Computed values

Compound & Symmetry & System & Functional & Remark & γ$_{surf}$ [J m⁻²] & experimental value \\
\hline
(010) P$_2$Zr surface & Pnma & 5.3 Å film & PBE & - & 1.2 & - \\
(110) C$_2$Hf$_2$OTi surface & I4/mmm & 4.5 Å film & PBEsol & - & 1.7 & - \\
(110) L10 FePt surface & P4/mmm & 9.5 Å film & LDA & doubtful: it includes the strain energy of another functional's geometry & 2.7 & - \\
(110) chalcopyrite CuGaSe$_2$ surface & - & 7.9 Å film & vdW-DF2 & doubtful: it includes the strain energy of another functional's geometry & 0.4 & - \\
Ga2S3 & R-3 & (11-20) surface, 6.2 Å film & PBE & doubtful: the cells may differ in a second way, such as a distortion that only some of them made, so their differences needn't come from the stated change & -0.1 & - \\
ScAlCTe & R3m & (11-20) surface, 3.8 Å film & MACE-MPA-0 (machine-learned potential) & - & 0.2 & - \\
(100) laurionite-type BrHOPb surface & - & 10.9 Å film & LDA & doubtful: it includes the strain energy of another functional's geometry & 0.4 & - \\
(110) ordered Mg$_{0.8}$Zn$_{0.2}$O surface & I4/mmm & 6.3 Å film & revPBE+D3(BJ) & doubtful: it includes the strain energy of another functional's geometry & 1.6 & - \\
(110) Mn surface & Fm$\bar{3}$m & 8.7 Å film & PBE & doubtful & 3.0 & - \\
ScLuO3 & C2/m & (001) surface, 11.7 Å film & MACE-MPA-0 (machine-learned potential) & - & 0.8 & - \\
(100) NiSi$_2$Zr surface & Pmn2$_1$ & 9.7 Å film & PBE & - & 1.3 & - \\
orthorhombic NiGe & Pnma & (010) surface, 6.9 Å film & optB88-vdW & doubtful: it includes the strain energy of another functional's geometry & 1.6 & - \\
hcp Ru & P63/mmc & (10-10) surface, 9.3 Å film & PBEsol & - & 3.4 & - \\
In3GaAlSb5 & R3m & (11-20) surface, 6.8 Å film & PET-OMat-S (machine-learned potential) & - & 0.4 & - \\
(100) N$_6$Sc$_5$Y surface & C2/m & 4.9 Å film & PBE & - & 3.0 & - \\
(101) As$_2$Fe$_2$Sr surface & I4/mmm & 7.5 Å film & PBEsol & doubtful: it includes the strain energy of another functional's geometry & 1.3 & - \\
(100) N$_5$Sc$_4$Y surface & C2/m & 14.1 Å film & PBE & - & 2.8 & - \\
(010) N$_2$SrV surface & P2$_1$/c & 3.7 Å film & PBEsol & - & 1.0 & - \\
α-ZrSi & Pnma & (010) surface, 3.8 Å film & PBE & doubtful: it includes the strain energy of another functional's geometry & 1.9 & - \\
(010) marcasite-type OsP$_2$ surface & Pnnm & 8.8 Å film & AM05 & doubtful: it includes the strain energy of another functional's geometry & 2.2 & - \\
PbCdTe2 & Pmn21 & (100) surface, 9.1 Å film & LDA & doubtful: it includes the strain energy of another functional's geometry & 0.4 & - \\
(110) ordered Ba$_{0.5}$Sr$_{0.5}$O surface & P4/mmm & 8.0 Å film & revPBE & - & 0.4 & - \\
SiO2 & Cc & (010) surface, 4.4 Å film & LDA & doubtful: it includes the strain energy of another functional's geometry & 0.6 & SiO2 (phase not stated): mean surface energy = 0.2577 J/m² (powder, filler surface in air, sum of dispersion and polar components, gravimetric wetting measurement) \\
(001) rock salt HfN surface & - & 18.0 Å film & PBEsol & - & 1.7 & - \\